Calculated properties

Compound, Symmetry, Case, Functional, Remark, ¹⁴N A-tensor eigenvalue of smallest magnitude [MHz], ¹⁴N A-tensor eigenvalue of intermediate magnitude [MHz], ¹⁴N hyperfine A-tensor eigenvalue with the largest absolute value [MHz], Core-polarization contribution to the ¹⁴N isotropic hyperfine coupling constant [MHz]
beta-Si3N4, P6_3/m, "germanium replacing nitrogen, charge 0, spin 1/2, on the N site with 3 Si at a mean 1.73 Å, about C3h symmetry, nucleus: N with 3 Si at 1.71 to 1.74 Å, 3.04 Å from the atom with the most spin, mean of 6 alike", HSE, this charge is never the stable one, 4.65, 4.73, 7.14, -0.57
alpha-GaN, -, "fluorine replacing nitrogen paired with a gallium vacancy, charge +2, spin 3/2, about Cs symmetry, nucleus: N with 3 Ga at 1.93 to 1.94 Å, with the most spin, mean of 3 alike", HSE, a state with opposed spins is lower; the ground state is unsure, -1.88, -1.95, 37.2, -13.3